Simulation summary

When Sn₃CaTe₄ in Pm3̄m is calculated with DFT-PBEsol, the volume is 31.2 Å³ per atom.

We ran DFT-PBE on a neutral Ga vacancy (VGa) in Ga₂Ca in P6₃/mmc (24-atom cell) and found that its mean outward shift of the defect site's first shell of neighbours is -0.045 Å and its largest shift of a host atom is 0.369 Å.

We ran DFT (LDA) on a (001) slab of rutile VO₂ in P4₂/mnm (4.2 Å film) and found that its work function is 4.86 eV. In experiments on VO2 (P21/c), the work function is 4.81 eV.

We ran DFT-PBE on a neutral O vacancy (site 3 of 3) in NaLiTaNbO6 in C2 (30-atom cell, from the pure elements) and found that its formation energy is 5.48 eV.

We ran DFT-PBE on AlIn₂ScN₄ in Pmm2 and found that its volume is 11.6 Å³ per atom.

When substitutional Pb on the Al site (PbAl) (next to 1 As and 3 Sb) in BiAl₃AsSb in P3m1 (1 in 12) is calculated with DFT (LDA) (remark: doubtful), the net spin moment of the cell is 0.277 μB and the largest spin moment on one atom is 0.047 μB.

We ran rev-vdW-DF2 on substitutional Bi on the Ge site (BiGe) in GeSb₂Te₄ in R3̄m (1 in 4) and found that its density of states within about 0.4 eV of the Fermi level is 0.456 states/eV per atom.

When Se substituting for Sb in GaAlSb2 in P-4m2 (1 in 16) is calculated with DFT-PBEsol, the lattice constant a is 4.327 Å, the lattice constant c is 6.140 Å, the mean distance from the doped site to its 4 nearest neighbours is 2.606 Å and the change in volume per atom is -0.237 %.

When Sn₂GeSiO₈ in I4̄ is calculated with rigid-ion Morse (force field), the volume is 10.5 Å³ per atom.

We ran rev-vdW-DF2 on neutral interstitial Mo (Moᵢ) in MoNbSe₃Te in P3m1 (24-atom cell) (remark: doubtful: the average over energy may be far from the value at the Fermi level itself, and can even change the other way) and found that its density of states within about 0.4 eV of the Fermi level is 0.532 states/eV per atom.

When a neutral Cd vacancy (VCd) in Zn₂CdS₂Se in I4̄m2 (30-atom cell) is calculated with DFT-PBEsol, the calculated widest gap near the Fermi level is 1.420 eV and the calculated gap between filled and empty levels is 0.000 eV.

When a (111) film of YIn3 (about 11 Å thick, with Pb for the outermost In) is calculated with DFT-PBE (remark: doubtful), the density of states within about 0.2 eV of the Fermi level is 0.472 states/eV per atom.